First-principles data

At the r2SCAN level, the (S_O–La_Hf) defect complex in monoclinic HfO2 (P2_1/c, No. 14) (charge -1, on the O site with 3 Hf at 2.04 to 2.14 Å, atom: Hf with 6 O at 2.06 to 2.23 Å and 1 S at 2.42 Å, 2.4 Å from the defect) shows a ground-state partial charge on hafnium from Bader analysis of 2.54 e and a Bader charge difference Δq of Hf (defective minus pristine crystal) of -0.11 e.